Ga2SeS [P3m1, no. 156], +2% uniaxial strain along [1-100]
functional: PBE+D3(BJ)
atomic volume: 23 A^3/atom

Ti2GeSi3 [C222], +0.75% uniaxial strain along [001]
functional: GGA-PBE
atomic volume: 15 A^3/atom